HSE06 predicts that Al1 Fe3 Y2(10-10) surface (No. 194) (film thickness 8.9 Å) has a work function of 2.7 eV.